Calculated properties

Within DLPNO-CCSD(T)/CBS//B3LYP-D4 plus ωB97M-V/SMD solvation, wet-chemical oxidation of the Si-H bond in SiH$_2$(OH)-H with an aqueous H$_2$O$_2$ solution (3 additional explicit water molecules, 1 M etchant, stepwise oxidation) (remark: this method missed its lab check; in ωB97M-V/SMD it lies below a neighboring minimum, so is no barrier from that side) is found to have a free energy of TS1 with respect to the isolated reactants at 25 °C (Si–O formation with 2 H transfers) of 90.5 kJ/mol.
Within PBE0-D3(BJ) on r2SCAN+rVV10 geometries, the reaction Si-N + HCl → Si-Cl + H-N of one molecule with one Si-N bond in hydrogenated amorphous silicon carbonitride (SiCN:H) with 21% H (modelled as Si46N32C26H28) (at one 1.73 Å bond picked as typical, with the attacked Si bonded to 1 H, 2 N and 1 C, and the leaving N to 3 Si at angles of 123° and 126° to the bond) (remark: the glass is a bond-switching model; this glass's gap and easiest reactions may be those of defects) is found to have a theoretical Γ-point band gap of the cell before the molecule is introduced of 3.19 eV.
Within r2SCAN+rVV10, the reaction Si-N + CH3OH → Si-OCH3 + H-N of one molecule with one Si-N bond in amorphous SiBCN network in which 8% of the atoms are hydrogen (simulation cell Si$_{28}$B$_{24}$N$_{54}$C$_8$H$_{10}$) (at one 1.77 Å bond picked for a low transition state, with the attacked Si bonded to 3 N and 1 C, and the leaving N to 1 H, 1 B and 1 Si at angles of 108° and 146° to the bond, before the molecule comes) (remark: the glass is a bond-switching model) is found to have a q$_{Bader}$(attacked Si) of 2.99 e and a leaving N Bader charge of -1.93 e.
a CoSi$_2$(110)/FE-Hf$_{0.5}$Zr$_{0.5}$O$_2$(001) (Pca2_1)/CoSi$_2$(110) junction at zero bias (short circuit) (single-domain ordered alloy with 8 cation layers, abrupt contacts to fluorite-type CoSi$_2$ strained to the film's lattice, zero of polarization at cubic fluorite) was studied in PBEsol on r2SCAN+rVV10 geometries (remark: the same calculation in r2SCAN+rVV10 missed its lab check; includes any change in the interface's bonding), where its Φ$_n$(P away from electrode) − Φ$_n$(P toward electrode) equals -0.41 eV.
an extra Ag atom in amorphous HfSiO4 (Fermi level at mid-gap) was studied in DD-PBE0 on r2SCAN geometries (remark: not checked against measurements; a learned potential made the glass), where its thermodynamically stable charge state equals 1 e.
Within LC-ωPBE-D3(BJ)/SMD//B3LYP-D4, the acid hydrolysis of the Si-O bond in Si(OH)$_3$-OH by aqueous H$_3$O⁺ (1 M etchant, 6 more waters treated explicitly, associative channel, distinct from the lowest-lying path found) (remark: this method missed its lab check; probably too high, as the hydronium must stay beside the bond) is found to have an effective activation Gibbs energy at 25 °C (maximum rise above the lowest preceding minimum, reactants included) of 68.9 kJ/mol.
Within HSE06-D3(BJ)//r2SCAN+rVV10, the reaction Zn(DME)* + 2 F* → Zn vacancy + ZnF2(DME)(g) (DME = 1,2-dimethoxyethane) at a top Zn atom (originally bonded to 5 F) on ZnF$_2$ (110) (1.65 nm² slab cell) (remark: not checked against measurements) is found to have an E$_{des}$ of the etch product of 4.32 eV.
indium- and lutetium-codoped wurtzite AlN, with 4.17% and 4.17% of cation sites occupied, respectively (unstressed, one Al$_{44}$In$_2$Lu$_2$N$_{48}$ SQS, +P to −P along the lowest unconstrained path located, 48 f.u. switched) was studied in r2SCAN+rVV10, where its cell volume per cation at the saddle point equals 21.92 Å³, its ratio of lattice constants c/a at the transition state equals 1.601 and its theoretical bandgap energy (at the transition state) equals 3.72 eV.
Within r2SCAN, an La atom dissolved interstitially in amorphous Ta$_{50}$N$_{32}$O$_{18}$ (relaxed from the largest voids, site-averaged) (remark: this method missed its lab check; a learned potential made the glass; some hops end in hardly any well; the glass settled further at some sites; other atoms move most in some hops; single hops understate the barrier to diffusion) is found to have a smallest single-jump activation barrier of 2.96 eV and a solution energy at the easiest hop's saddle against bulk La of 0.61 eV.
A C atom (bonded to H, 2 C and Hf; one of 10 alike) of intact adsorbed HfCp2Cl2 on uncovered (0001) face of cobalt (at a coverage of 1.19/nm²) was studied in PBEsol ΔSCF on r2SCAN+rVV10 geometries (remark: its lab check passed, but had no case like this; the hole is probably overscreened in this small cell; a charge-transfer final state, so the main line may lie higher), where its C 1s binding energy (referenced to the Fermi level, calibrated to one measured line) equals 285.08 eV.
An O atom (bonded to 3 Ga; 3.09 Å from the defect) at an O vacancy holding one H (charge -1; as H on metal; the missing O was bonded to 1 Ga and 3 Zn; nearest metals Zn at 1.9 Å, Zn at 2.0 Å, Ga at 2.1 Å, Zn at 2.7 Å and Ga at 2.8 Å) in a-InGaZnO (In:Ga:Zn = 1:3:6) was studied in LAK on r2SCAN geometries (remark: such values missed their lab check; a learned potential made the glass; metals trap two of the electrons, and in HSE06 such forms are almost never as stable as charge +1), where its ¹⁷O quadrupolar coupling constant C_Q equals 4.80 MHz.
Within r2SCAN, (0001) cleavage through a layer of substitutional Ag on Ru sites in Ru [No. 194] (3.95 Ag atoms/nm² (1 per 4 primitive surface cells), charge-neutral supercell, cleaved between atomic layers 2.13 Å apart) (remark: this method missed its lab check) is found to have a change in relaxed cleavage energy per silver atom (energy of segregation from the crystal to the cleaved surface, negative means embrittlement) of -1.77 eV and a relative change in relaxed work of separation with respect to the pure crystal of -19.5 %.
A surface O atom (bonded to 3 Hf, and to Al of the adsorbate; 1.4 Å below the adsorbate-free surface's top heavy atom) beside intact adsorbed AlHMe2 on surface-hydroxylated m-HfO$_2$($\bar{1}$11) (2.3 OH_t and 2.3 OH_br per nm²) (at a coverage of 0.76/nm²) was studied in PBEsol ΔSCF on r2SCAN+rVV10 geometries (remark: its lab check passed, but had no case like this; a bond of the surface opens), where its BE(O 1s) relative to E$_{vac}$ of the surface prior to adsorption (single-line experimental calibration) equals 535.28 eV and its O 1s BE shift from the substrate signal equals -0.07 eV.
Within PBEsol ΔSCF on HSE06 geometries, an In atom (bonded to 5 O at 2.07 to 2.26 Å and 1 Cl at 2.61 Å; bonded to the added Cl; 1.8 Å into the amorphous InGaZnO4 from the interface) at an O vacancy with added 2 Cl (charge 0; 1.9 Å into the amorphous InGaZnO4 from the interface) in a stack of a-SiO$_2$ on a-InGaZnO$_4$ (model 2) (remark: atoms' shifts narrowly missed their lab check; one small model of the interface; includes a wider rearrangement of the stack) is found to have an In 3d CLS vs. the same atom with the defect absent of 0.57 eV, an initial-state term of ΔE$_B$(In 3d) relative to the same atom in the defect-free model of 0.64 eV and a final-state contribution to the In 3d core-level shift relative to the same atom without the defect of -0.07 eV.
Within HSE06 (partly with r2SCAN force constants) + T-matrix, a B interstitial ($\mathrm{B_{i}}$) in zincblende Ge$_{0.5}$Si$_{0.5}$ (ordered host, defect in charge state +1) (remark: not checked against measurements; from a small supercell, whose images affect the defect strongly; the real, disordered material conducts heat much less well) is found to have a f$_{res}$,min from the phonon scattering phase shifts, sharp or broad resonance of 3.7 THz.
Within PBEsol on HSE06 geometries, Be on C's site next to interstitial H in C [Fd-3m] (charge 0, spin 1/2, about Cs symmetry, nucleus: C with 1 H at 1.10 Å, 3 C at 1.52 to 1.54 Å and 1 Be at 1.87 Å, 2.75 Å from the atom with the most spin) (remark: probably depends on the cell's size) is found to have a carbon-13 contact hyperfine coupling of 2.49 MHz, a ¹³C anisotropic hyperfine parameter b (A∥ = a + 2b) of 4.18 MHz and a spin density integrated over the atom's Voronoi cell of 0.026 electrons.